Computed values

According to DFT-r2SCAN, BaCoAsO$_{6}$ [P312, No. 149] has a lowest Γ-point phonon frequency excluding acoustic modes (imaginary reported as negative) of 93.64 cm^-1.
At the DFT-r2SCAN level, Mg$_{5}$CdO$_{6}$ [P$\bar{3}$m1, No. 164] shows a lowest Γ-point phonon frequency excluding acoustic modes (imaginary reported as negative) of 88.92 cm^-1, an average lattice thermal conductivity at room temperature of 13.64 W m-1 K-1, a κ$_{L}$ (⊥ c, 300 K) of 16.82 W m-1 K-1, a lattice thermal conductivity in the c direction at room temperature of 7.295 W m-1 K-1 and an average κ$_{L}$ at room temperature (isotopically pure) of 14.42 W m-1 K-1.